| Crystal | Theory | Remark | Result |
|---|---|---|---|
| pseudomorphic Re on V(100) | rev-vdW-DF2 | the same calculation in r2SCAN+rVV10 missed its lab check on wetting | energy per atom to add monolayer 1 from the unstrained bulk metal (negative if it wets) 0.09 eV; energy per atom to add monolayer 2 from the unstrained bulk metal 0.06 eV; energy per atom to add monolayer 3 from the unstrained bulk metal 0.20 eV; change in surface energy from the first monolayer, against the bulk metal 0.17 J/m²; binding energy per atom of the first monolayer against free atoms (positive if bound) 7.99 eV; energy per atom to bury the first monolayer under the substrate's top layer -0.65 eV |
| W lattice-matched in-plane to an Au(100) substrate | PBEsol | the same calculation in r2SCAN+rVV10 missed its lab check on wetting; a stack has a lower form in a 2×2 cell | energy per atom to add monolayer 1 from the unstrained bulk metal (negative if it wets) 2.21 eV; energy per atom to add monolayer 2 from the unstrained bulk metal 0.07 eV; energy per atom to add monolayer 3 from the unstrained bulk metal 0.60 eV; change in surface energy from the first monolayer, against the bulk metal 4.26 J/m²; binding energy per atom of the first monolayer against free atoms (positive if bound) 6.93 eV; energy per atom to bury the first monolayer under the substrate's top layer -1.34 eV |
| Au lattice-matched in-plane to an Ag(111) substrate | rev-vdW-DF2 | the same calculation in r2SCAN+rVV10 missed its lab check on wetting | energy per atom to add monolayer 1 from the unstrained bulk metal (negative if it wets) -0.13 eV; energy per atom to add monolayer 2 from the unstrained bulk metal 0.04 eV; energy per atom to add monolayer 3 from the unstrained bulk metal 0.04 eV; change in surface energy from the first monolayer, against the bulk metal -0.29 J/m²; binding energy per atom of the first monolayer against free atoms (positive if bound) 3.50 eV; energy per atom to bury the first monolayer under the substrate's top layer 0.04 eV |
| pseudomorphic Mg on Zr(0001) | RPBE | the same calculation in r2SCAN+rVV10 missed its lab check on wetting; the slab's magnetism may be an artefact | energy per atom to add monolayer 1 from the unstrained bulk metal (negative if it wets) -0.38 eV; energy per atom to add monolayer 2 from the unstrained bulk metal -0.09 eV; energy per atom to add monolayer 3 from the unstrained bulk metal -0.05 eV; change in surface energy from the first monolayer, against the bulk metal -0.65 J/m²; binding energy per atom of the first monolayer against free atoms (positive if bound) 1.71 eV; energy per atom to bury the first monolayer under the substrate's top layer 0.67 eV |
| Pd lattice-matched in-plane to an Ta(110) substrate | rev-vdW-DF2 | the same calculation in r2SCAN+rVV10 missed its lab check on wetting | energy per atom to add monolayer 1 from the unstrained bulk metal (negative if it wets) -1.10 eV; energy per atom to add monolayer 2 from the unstrained bulk metal 0.28 eV; energy per atom to add monolayer 3 from the unstrained bulk metal 0.16 eV; change in surface energy from the first monolayer, against the bulk metal -2.29 J/m²; binding energy per atom of the first monolayer against free atoms (positive if bound) 5.13 eV; energy per atom to bury the first monolayer under the substrate's top layer 0.92 eV |
| Re lattice-matched in-plane to an Rh(111) substrate | r2SCAN+rVV10 | this method missed its lab check on wetting; the slab's magnetism may be an artefact | energy per atom to add monolayer 1 from the unstrained bulk metal (negative if it wets) 0.22 eV; energy per atom to add monolayer 2 from the unstrained bulk metal -0.08 eV; energy per atom to add monolayer 3 from the unstrained bulk metal -0.02 eV; change in surface energy from the first monolayer, against the bulk metal 0.56 J/m²; binding energy per atom of the first monolayer against free atoms (positive if bound) 7.74 eV; energy per atom to bury the first monolayer under the substrate's top layer -0.72 eV |
| Al lattice-matched in-plane to an Pd(111) substrate | RPBE | the same calculation in r2SCAN+rVV10 missed its lab check on wetting; the slab's magnetism may be an artefact | energy per atom to add monolayer 1 from the unstrained bulk metal (negative if it wets) -0.90 eV; energy per atom to add monolayer 2 from the unstrained bulk metal -0.14 eV; energy per atom to add monolayer 3 from the unstrained bulk metal 0.04 eV; change in surface energy from the first monolayer, against the bulk metal -2.10 J/m²; binding energy per atom of the first monolayer against free atoms (positive if bound) 4.06 eV; energy per atom to bury the first monolayer under the substrate's top layer -0.95 eV |
| Mo grown pseudomorphically on the clean TaC(100) surface | RPBE | the same calculation in r2SCAN+rVV10 missed its lab check on wetting | energy per atom to add monolayer 1 from the unstrained bulk metal (negative if it wets) 1.31 eV; energy per atom to add monolayer 2 from the unstrained bulk metal -0.37 eV; energy per atom to add monolayer 3 from the unstrained bulk metal 0.22 eV; change in surface energy from the first monolayer, against the bulk metal 2.12 J/m²; binding energy per atom of the first monolayer against free atoms (positive if bound) 4.34 eV |
| Al lattice-matched in-plane to an Au(111) substrate | rev-vdW-DF2 | the same calculation in r2SCAN+rVV10 missed its lab check on wetting | energy per atom to add monolayer 1 from the unstrained bulk metal (negative if it wets) -0.30 eV; energy per atom to add monolayer 2 from the unstrained bulk metal -0.09 eV; energy per atom to add monolayer 3 from the unstrained bulk metal 0.04 eV; change in surface energy from the first monolayer, against the bulk metal -0.66 J/m²; binding energy per atom of the first monolayer against free atoms (positive if bound) 3.65 eV; energy per atom to bury the first monolayer under the substrate's top layer -0.31 eV |
| Al lattice-matched in-plane to an Ag(100) substrate | PBEsol | the same calculation in r2SCAN+rVV10 missed its lab check on wetting | energy per atom to add monolayer 1 from the unstrained bulk metal (negative if it wets) 0.04 eV; energy per atom to add monolayer 2 from the unstrained bulk metal -0.17 eV; energy per atom to add monolayer 3 from the unstrained bulk metal 0.05 eV; change in surface energy from the first monolayer, against the bulk metal 0.08 J/m²; binding energy per atom of the first monolayer against free atoms (positive if bound) 3.77 eV; energy per atom to bury the first monolayer under the substrate's top layer -0.35 eV |
| Re lattice-matched in-plane to an Mo(100) substrate | rev-vdW-DF2 | the same calculation in r2SCAN+rVV10 missed its lab check on wetting | energy per atom to add monolayer 1 from the unstrained bulk metal (negative if it wets) 0.09 eV; energy per atom to add monolayer 2 from the unstrained bulk metal 0.25 eV; energy per atom to add monolayer 3 from the unstrained bulk metal 0.33 eV; change in surface energy from the first monolayer, against the bulk metal 0.15 J/m²; binding energy per atom of the first monolayer against free atoms (positive if bound) 7.99 eV; energy per atom to bury the first monolayer under the substrate's top layer -0.09 eV |
| Ta lattice-matched in-plane to an Ir(100) substrate | rev-vdW-DF2 | the same calculation in r2SCAN+rVV10 missed its lab check on wetting | energy per atom to add monolayer 1 from the unstrained bulk metal (negative if it wets) -0.39 eV; energy per atom to add monolayer 2 from the unstrained bulk metal -0.15 eV; energy per atom to add monolayer 3 from the unstrained bulk metal 0.22 eV; change in surface energy from the first monolayer, against the bulk metal -0.83 J/m²; binding energy per atom of the first monolayer against free atoms (positive if bound) 8.64 eV; energy per atom to bury the first monolayer under the substrate's top layer -0.99 eV |
| V lattice-matched in-plane to an Nb(100) substrate | PBEsol | the same calculation in r2SCAN+rVV10 missed its lab check on wetting | energy per atom to add monolayer 1 from the unstrained bulk metal (negative if it wets) 0.17 eV; energy per atom to add monolayer 2 from the unstrained bulk metal 0.22 eV; energy per atom to add monolayer 3 from the unstrained bulk metal 0.10 eV; change in surface energy from the first monolayer, against the bulk metal 0.25 J/m²; energy per atom to bury the first monolayer under the substrate's top layer -0.09 eV |
| pseudomorphic Nb on Ir(111) | PBEsol | the same calculation in r2SCAN+rVV10 missed its lab check on wetting | energy per atom to add monolayer 1 from the unstrained bulk metal (negative if it wets) -0.17 eV; energy per atom to add monolayer 2 from the unstrained bulk metal 0.20 eV; energy per atom to add monolayer 3 from the unstrained bulk metal 0.37 eV; change in surface energy from the first monolayer, against the bulk metal -0.42 J/m²; energy per atom to bury the first monolayer under the substrate's top layer -0.81 eV |
| Ir lattice-matched in-plane to an Rh(111) substrate | r2SCAN+rVV10 | this method missed its lab check on wetting; the slab's magnetism may be an artefact | energy per atom to add monolayer 1 from the unstrained bulk metal (negative if it wets) 0.06 eV; energy per atom to add monolayer 2 from the unstrained bulk metal 0.03 eV; energy per atom to add monolayer 3 from the unstrained bulk metal 0.00 eV; change in surface energy from the first monolayer, against the bulk metal 0.15 J/m²; binding energy per atom of the first monolayer against free atoms (positive if bound) 7.52 eV; energy per atom to bury the first monolayer under the substrate's top layer -0.08 eV |
| Rh lattice-matched in-plane to an Mo(100) substrate | RPBE | the same calculation in r2SCAN+rVV10 missed its lab check on wetting | energy per atom to add monolayer 1 from the unstrained bulk metal (negative if it wets) -0.80 eV; change in surface energy from the first monolayer, against the bulk metal -1.27 J/m²; binding energy per atom of the first monolayer against free atoms (positive if bound) 5.79 eV; energy per atom to bury the first monolayer under the substrate's top layer 1.22 eV |
| Au lattice-matched in-plane to an Pt(111) substrate | PBEsol | the same calculation in r2SCAN+rVV10 missed its lab check on wetting | energy per atom to add monolayer 1 from the unstrained bulk metal (negative if it wets) -0.29 eV; energy per atom to add monolayer 2 from the unstrained bulk metal -0.04 eV; energy per atom to add monolayer 3 from the unstrained bulk metal 0.04 eV; change in surface energy from the first monolayer, against the bulk metal -0.70 J/m²; binding energy per atom of the first monolayer against free atoms (positive if bound) 4.02 eV; energy per atom to bury the first monolayer under the substrate's top layer 0.31 eV |
| pseudomorphic Nb on Mo(100) | rev-vdW-DF2 | the same calculation in r2SCAN+rVV10 missed its lab check on wetting | energy per atom to add monolayer 1 from the unstrained bulk metal (negative if it wets) -0.46 eV; energy per atom to add monolayer 2 from the unstrained bulk metal 0.00 eV; energy per atom to add monolayer 3 from the unstrained bulk metal -0.08 eV; change in surface energy from the first monolayer, against the bulk metal -0.74 J/m²; energy per atom to bury the first monolayer under the substrate's top layer 0.40 eV |
| Ta grown pseudomorphically on the clean TaC(100) surface | RPBE | the same calculation in r2SCAN+rVV10 missed its lab check on wetting | energy per atom to add monolayer 1 from the unstrained bulk metal (negative if it wets) 0.79 eV; energy per atom to add monolayer 2 from the unstrained bulk metal 0.06 eV; energy per atom to add monolayer 3 from the unstrained bulk metal -0.16 eV; change in surface energy from the first monolayer, against the bulk metal 1.27 J/m²; binding energy per atom of the first monolayer against free atoms (positive if bound) 6.69 eV |
| pseudomorphic Al on Mg(0001) | RPBE | the same calculation in r2SCAN+rVV10 missed its lab check on wetting | energy per atom to add monolayer 1 from the unstrained bulk metal (negative if it wets) 0.38 eV; energy per atom to add monolayer 2 from the unstrained bulk metal 0.12 eV; energy per atom to add monolayer 3 from the unstrained bulk metal 0.10 eV; change in surface energy from the first monolayer, against the bulk metal 0.67 J/m²; binding energy per atom of the first monolayer against free atoms (positive if bound) 2.78 eV; energy per atom to bury the first monolayer under the substrate's top layer -0.22 eV |
| Zr lattice-matched in-plane to an Ti(0001) substrate | PBEsol | the same calculation in r2SCAN+rVV10 missed its lab check on wetting; the slab's magnetism may be an artefact; a layer relaxed to another structure in this method | energy per atom to add monolayer 1 from the unstrained bulk metal (negative if it wets) 0.06 eV; energy per atom to add monolayer 2 from the unstrained bulk metal 0.13 eV; change in surface energy from the first monolayer, against the bulk metal 0.13 J/m²; binding energy per atom of the first monolayer against free atoms (positive if bound) 6.73 eV; energy per atom to bury the first monolayer under the substrate's top layer 0.28 eV |
| pseudomorphic Co on Ta(110) | rev-vdW-DF2 | the same calculation in r2SCAN+rVV10 missed its lab check on wetting | energy per atom to add monolayer 1 from the unstrained bulk metal (negative if it wets) 0.05 eV; energy per atom to add monolayer 2 from the unstrained bulk metal 0.55 eV; energy per atom to add monolayer 3 from the unstrained bulk metal 0.44 eV; change in surface energy from the first monolayer, against the bulk metal 0.10 J/m²; binding energy per atom of the first monolayer against free atoms (positive if bound) 5.12 eV; energy per atom to bury the first monolayer under the substrate's top layer 0.17 eV |
| V lattice-matched in-plane to an Pt(100) substrate | RPBE | the same calculation in r2SCAN+rVV10 missed its lab check on wetting | energy per atom to add monolayer 1 from the unstrained bulk metal (negative if it wets) -0.15 eV; change in surface energy from the first monolayer, against the bulk metal -0.29 J/m²; binding energy per atom of the first monolayer against free atoms (positive if bound) 4.98 eV; energy per atom to bury the first monolayer under the substrate's top layer -1.69 eV |
| W lattice-matched in-plane to an Ta(110) substrate | RPBE | the same calculation in r2SCAN+rVV10 missed its lab check on wetting | energy per atom to add monolayer 1 from the unstrained bulk metal (negative if it wets) 0.34 eV; energy per atom to add monolayer 2 from the unstrained bulk metal 0.08 eV; energy per atom to add monolayer 3 from the unstrained bulk metal 0.10 eV; change in surface energy from the first monolayer, against the bulk metal 0.70 J/m²; binding energy per atom of the first monolayer against free atoms (positive if bound) 7.31 eV; energy per atom to bury the first monolayer under the substrate's top layer -0.36 eV |
| Al lattice-matched in-plane to an Zn(0001) substrate | RPBE | the same calculation in r2SCAN+rVV10 missed its lab check on wetting | energy per atom to add monolayer 1 from the unstrained bulk metal (negative if it wets) 0.29 eV; energy per atom to add monolayer 2 from the unstrained bulk metal 0.11 eV; energy per atom to add monolayer 3 from the unstrained bulk metal 0.09 eV; change in surface energy from the first monolayer, against the bulk metal 0.74 J/m²; binding energy per atom of the first monolayer against free atoms (positive if bound) 2.87 eV; energy per atom to bury the first monolayer under the substrate's top layer -0.10 eV |
| Os lattice-matched in-plane to an Fe(100) substrate | r2SCAN+rVV10 | this method missed its lab check on wetting | energy per atom to add monolayer 1 from the unstrained bulk metal (negative if it wets) 0.89 eV; energy per atom to add monolayer 2 from the unstrained bulk metal 0.34 eV; energy per atom to add monolayer 3 from the unstrained bulk metal 0.48 eV; change in surface energy from the first monolayer, against the bulk metal 1.74 J/m²; binding energy per atom of the first monolayer against free atoms (positive if bound) 7.68 eV; energy per atom to bury the first monolayer under the substrate's top layer -0.45 eV |
| V lattice-matched in-plane to an Al(111) substrate | RPBE | the same calculation in r2SCAN+rVV10 missed its lab check on wetting | energy per atom to add monolayer 1 from the unstrained bulk metal (negative if it wets) 0.84 eV; energy per atom to add monolayer 2 from the unstrained bulk metal -0.17 eV; energy per atom to add monolayer 3 from the unstrained bulk metal 0.13 eV; change in surface energy from the first monolayer, against the bulk metal 1.87 J/m²; binding energy per atom of the first monolayer against free atoms (positive if bound) 3.99 eV; energy per atom to bury the first monolayer under the substrate's top layer -1.00 eV |
| pseudomorphic Fe on Pt(111) | rev-vdW-DF2 | the same calculation in r2SCAN+rVV10 missed its lab check on wetting | energy per atom to add monolayer 1 from the unstrained bulk metal (negative if it wets) 0.24 eV; energy per atom to add monolayer 2 from the unstrained bulk metal 0.15 eV; energy per atom to add monolayer 3 from the unstrained bulk metal 0.26 eV; change in surface energy from the first monolayer, against the bulk metal 0.56 J/m²; binding energy per atom of the first monolayer against free atoms (positive if bound) 4.79 eV; energy per atom to bury the first monolayer under the substrate's top layer -0.89 eV |
| Re lattice-matched in-plane to an Au(100) substrate | rev-vdW-DF2 | the same calculation in r2SCAN+rVV10 missed its lab check on wetting | energy per atom to add monolayer 1 from the unstrained bulk metal (negative if it wets) 2.69 eV; energy per atom to add monolayer 2 from the unstrained bulk metal -0.91 eV; energy per atom to add monolayer 3 from the unstrained bulk metal 0.77 eV; change in surface energy from the first monolayer, against the bulk metal 5.04 J/m²; binding energy per atom of the first monolayer against free atoms (positive if bound) 5.39 eV; energy per atom to bury the first monolayer under the substrate's top layer -1.18 eV |
| Nb lattice-matched in-plane to an W(100) substrate | rev-vdW-DF2 | the same calculation in r2SCAN+rVV10 missed its lab check on wetting | energy per atom to add monolayer 1 from the unstrained bulk metal (negative if it wets) -0.83 eV; energy per atom to add monolayer 2 from the unstrained bulk metal -0.04 eV; energy per atom to add monolayer 3 from the unstrained bulk metal -0.10 eV; change in surface energy from the first monolayer, against the bulk metal -1.32 J/m²; energy per atom to bury the first monolayer under the substrate's top layer 0.86 eV |
| Re grown pseudomorphically on the clean TaC(100) surface | rev-vdW-DF2 | the same calculation in r2SCAN+rVV10 missed its lab check on wetting | energy per atom to add monolayer 1 from the unstrained bulk metal (negative if it wets) 1.80 eV; energy per atom to add monolayer 2 from the unstrained bulk metal -0.49 eV; energy per atom to add monolayer 3 from the unstrained bulk metal 0.38 eV; change in surface energy from the first monolayer, against the bulk metal 2.90 J/m²; binding energy per atom of the first monolayer against free atoms (positive if bound) 6.29 eV |
| Rh lattice-matched in-plane to an Cu(110) substrate | rev-vdW-DF2 | the same calculation in r2SCAN+rVV10 missed its lab check on wetting | energy per atom to add monolayer 1 from the unstrained bulk metal (negative if it wets) 0.69 eV; energy per atom to add monolayer 2 from the unstrained bulk metal 0.08 eV; energy per atom to add monolayer 3 from the unstrained bulk metal 0.22 eV; change in surface energy from the first monolayer, against the bulk metal 1.20 J/m²; binding energy per atom of the first monolayer against free atoms (positive if bound) 5.42 eV; energy per atom to bury the first monolayer under the substrate's top layer -0.42 eV |